optB88-vdW//rev-vdW-DF2 gives Hacac adsorbed on Al-terminated θ-CuAl2(001) (Hacac: acetylacetone (enol)) (remark: the same calculation in rev-vdW-DF2 missed its lab check on binding energies) a harmonic Gibbs free energy of adsorption at 10 Pa and 200 °C of -0.66 eV, a harmonic Gibbs free energy of adsorption at 10 Pa and 300 °C of -0.35 eV and a harmonic Gibbs free energy of adsorption at 10 Pa and 400 °C of -0.05 eV.
HSE06 on r²SCAN geometries gives a Zn atom (with a share of the trapped electrons; neighbours O at 1.93, 1.97 and 2.09 Å; nearest metal Ga at 2.51 Å; 1.72 Å from the defect) at an O vacancy (charge 0; the missing O was bonded to 1 In, 1 Ga and 1 Zn; nearest metals Ga at 1.5 Å, Zn at 1.7 Å, In at 2.3 Å, Zn at 3.0 Å and Zn at 3.2 Å) in low-density a-InGaZnO4 (ρ = 5.24 g/cm³) (remark: such values missed their lab check; a learned potential made the glass; the structure isn't a minimum in HSE06) an electric quadrupole interaction constant C_Q(⁶⁷Zn) of -16.0 MHz and an EFG asymmetry parameter η of 0.66.
PBEsol on r²SCAN geometries predicts that the recoil ejection of F from the surface of (111)-oriented Si slab terminated with one H per top atom and then given 2.6 F-for-H substitutions per nm² (1.15 nm² slab at 0 K, outermost F launched along the outward normal, 1 bond to substrate Si) (remark: the same calculation in r2SCAN missed its lab check on differences between elements' cohesive energies) has a vertical dissociation energy for removing a neutral fluorine atom at fixed geometry of 6.17 eV.
r²SCAN+rVV10 gives a freestanding rutile-type GeO2 (P42/mnm) nanosheet with (001) faces and a thickness of 16 cation layers (pristine surface) (remark: not checked against measurements) a cation-plane spacing d(1–2), numbered from the outermost plane, mean of top and bottom of 1.058 angstrom, a cation-plane spacing d(2–3), numbered from the outermost plane, mean of top and bottom of 1.683 angstrom, a cation-plane spacing d(3–4), numbered from the outermost plane, mean of top and bottom of 1.320 angstrom, a cation-plane spacing d(4–5), numbered from the outermost plane, mean of top and bottom of 1.508 angstrom, a cation-plane spacing d(5–6), numbered from the outermost plane, mean of top and bottom of 1.400 angstrom and a cation-plane spacing d(6–7), numbered from the outermost plane, mean of top and bottom of 1.461 angstrom.